Simulation summary

[LDA] Cs2SnF6 (cesium hexafluorostannate) (space group Fm-3m): E_f = -2.96 eV per atom
[MS-PBEl] SrMg2Hg2 (space group I4/mmm): E_f = -0.47 eV per atom
[PBEsol] Mg2O6WYb (space group R3): E_f = -2.83 eV per atom
[PBEsol] NiRh5 (space group P4/mmm): E_f = 0.02 eV per atom
[r2SCAN-L] Fe2Co3Ga (space group Cmmm) (remark: doubtful: it includes the strain energy of another functional's geometry): E_f = -0.18 eV per atom
[SG4] BaCaHgP2 (space group Cmc21): E_f = -0.89 eV per atom
[LDA] CdLiPtV (space group F-43m): E_f = -0.23 eV per atom
[PET-MAD-S 1.6 (machine-learned potential)] MoS6Se2V3 (space group C2/m): E_f = -0.83 eV per atom
[SCAN+rVV10] C5MoSi3W (space group R3m) (remark: doubtful: it includes the strain energy of another functional's geometry): E_f = 0.19 eV per atom
[PET-OMAD-S (machine-learned potential)] InN2ScTi6 (space group P4/mmm): E_f = -0.90 eV per atom
[optB88-vdW] AlC2Nb6Sn (space group Fm-3m) (remark: doubtful: it includes the strain energy of another functional's geometry): E_f = -0.13 eV per atom
[PBEsol] InScGe2O7 (space group C2), C2 order with 33% unlike pairs: E_f = -2.16 eV per atom